Computed values

* K2Ni4Te3Se (space group Amm2): HISS density of electronic states g(E) within roughly 0.4 eV on either side of the Fermi level 0.304 states/eV per atom
* Nb-Pd-Bi compound Nb2Pd9Bi (space group P4/mmm), niobium-site tungsten, sublattice concentration 1/4: DFT (PBEsol) energy of substitution 1.87 eV
* LiSr4B3N6 (space group Im-3m), neutral N vacancy, 28-atom cell: r2SCAN meta-GGA computed largest energy gap near the Fermi level 2.568 eV, computed energy of the lowest unoccupied state relative to the highest occupied state 0.000 eV
* RbLiSiF6 (space group P312), neutral fluorine self-interstitial, periodic cell with 27 atoms: DD-r2SCANH computed energy of the lowest unoccupied state relative to the highest occupied state 9.584 eV, total spin moment per cell 1 μ_B, maximum spin magnetic moment on a single atom 0.861 μ_B
* HfZrS2Te2 (space group Cm), sheet, 2 layers: HISS VBM depth below vacuum 5.53 eV
* Co-Cu compound Co6Cu (space group C2/m): r2SCAN meta-GGA cell volume per atom 10.9 Å3/atom
* geikielite (MgTiO3) (space group R-3), magnesium-site sodium, sublattice concentration 1/8: DFT (PBEsol) total spin moment per cell 1 μ_B, maximum spin magnetic moment on a single atom 0.091 μ_B
* V2CAs2 (space group R-3m), sheet, 1 layer: PBEsol+DMFT maximum dynamically screened moment of a d shell in the paramagnetic state 0.153 μ_B, max. d-shell μ_inst 1.778 μ_B, mass enhancement factor 1.148
* Nb-Rh compound NbRh (space group Pmma), rhodium-site platinum (site 2 of 2), sublattice concentration 1/12: DFT (PBEsol) density of electronic states g(E) within roughly 0.4 eV on either side of the Fermi level 0.848 states/eV per atom
* TiPo (space group P6_3/mmc), (10-10) facet, t_film = 6.4 Å: DFT-LDA WF 3.92 eV
* ScNi2Ge3 (space group I4/mmm): DFT-LDA density of electronic states g(E) within roughly 0.4 eV on either side of the Fermi level 0.524 states/eV per atom
* ruthenium boride Ru7B3 (space group P6_3mc), ruthenium-site cadmium (site 1 of 3), sublattice concentration 1/28: MACE-MPA-0 (machine-learned potential) energy of substitution 1.54 eV
* titanium germanide Ti5Ge (space group Cmmm), (010) facet, t_film = 6.4 Å: r2SCAN+SOC WF 4.52 eV
* ordered GaSe0.5S0.5 (space group R3m), two-dimensional (2D) nanosheet, thickness 1 layer: r2SCAN meta-GGA (remark: doubtful) VBM depth below vacuum 6.16 eV
* Re-Ga compound ReGa3 (space group P4_2/mnm), (100) facet, t_film = 6.5 Å: BEEF-vdW WF 4.42 eV
* magnesium lanthanum copper silicide MgLaCu2Si2 (space group C2/m), neutral lanthanum vacancy, 24-atom simulation cell, with respect to the elemental phases: PET-MAD-S 1.6 (machine-learned potential) E_f 4.48 eV